Calculated properties

We ran r2SCAN+SOC on the LaRhAsF(101) surface (space group P4/nmm) (10.9 Å film) and found that its vacuum work function is 2.55 eV. We ran MGGAC on the Ag<sub>2</sub>Cu<sub>5</sub>(100) surface (space group I4/mmm) (6.9 Å film) and found that its vacuum work function is 4.26 eV. When the Hf<sub>2</sub>TiC<sub>2</sub>(001) surface (space group C2/m) (17.6 Å film) is calculated with HSE06 hybrid DFT, the vacuum work function is 2.69 eV. When a neutral S vacancy (next to 2 Mo and 1 Ta) in a sheet of TaMo2S6 (27-atom cell) is calculated with HISS, the vacuum work function is 6.01 eV.